formula & theory & remark & thermochemical threshold at 0 K [eV] \\
\hline
ionizing collision of an electron with a free SnH3(SH) molecule producing SnH2(SH) + H⁺ + 2e & PBE0-D3(BJ)//ωB97X-D3(BJ) & not checked against measurements & 16.61 \\
the gas-phase ion-pair formation e⁻ + SnF(NH2) → SnF⁺ + NH2⁻ + e⁻ & ωB97M-V//ωB97X-D3(BJ) & not checked against measurements & 9.89 \\
gas-phase dissociative ionization e⁻ + Nb(O)Me → NbO⁺ + CH3 + 2 e⁻ & ωB97M-V//ωB97X-D3(BJ) & not checked against measurements & 9.60 \\
the gas-phase dissociative electron attachment e⁻ + TaFCl2 → TaFCl + Cl⁻ & PBE0-D3(BJ)//ωB97X-D3(BJ) & not checked against measurements; a ground state's spin is unsure & 1.28 \\
ionizing collision of an electron with a free NCl2Br molecule producing NClBr + Cl⁺ + 2e & B2GP-PLYP-D3(BJ)//ωB97X-D3(BJ) & not checked against measurements & 14.35 \\
gas-phase dissociative ionization e⁻ + Ta(NEtMe) → Ta + NEtMe⁺ (rearranged) + 2 e⁻ & CCSD(T)//ωB97X-D3(BJ) & not checked against measurements; an atom's spin-orbit lowering may be too small & 8.76 \\
the gas-phase dissociative ionization e⁻ + ReO2F3 → ReO2F2 + F⁺ + 2 e⁻ & B2GP-PLYP-D3(BJ)//ωB97X-D3(BJ) & not checked against measurements & 21.62 \\
Cl⁻ + SO2Cl⁺ ion-pair channel of gas-phase SO2Cl2 under electron impact & CCSD(T)//ωB97X-D3(BJ) & not checked against measurements & 8.87 \\